- a parallel bilayer of MoSe2 on WSe2 midway between AbA BcB and AbA CaC stacking, sites lettered from the bottom, anions in capitals, strained to a common lattice, in an applied vertical field D/ε0, positive upward, atoms held fixed: rev-vdW-DF2 (remark: not checked against measurements) energy relative to AbA BcB stacking at 2 V/nm 16.82 meV per unit cell
- a parallel bilayer of WSe2 midway between AbA BcB and AbA CaC stacking, sites lettered from the bottom, anions in capitals, in an applied vertical field D/ε0, positive upward, atoms held fixed: rev-vdW-DF2 (remark: not checked against measurements) energy relative to AbA BcB stacking at 2 V/nm 15.82 meV per unit cell
- parallel bilayer of WS2 on MoS2 midway between AbA BcB and AbA CaC stacking, sites lettered from the bottom, anions in capitals, strained to a common lattice, in an applied vertical field D/ε0, positive upward, atoms held fixed: LDA (remark: not checked against measurements) energy relative to AbA BcB stacking at 2 V/nm 17.02 meV per unit cell
- a bilayer of WSSe (Se-W-S from the bottom) on WSSe (S-W-Se from the bottom) midway between AbA BcB and AbA CaC stacking, sites lettered from the bottom, anions in capitals, in an applied vertical field D/ε0, positive upward, atoms held fixed: LDA (remark: not checked against measurements) energy relative to AbA BcB stacking at 2 V/nm 15.58 meV per unit cell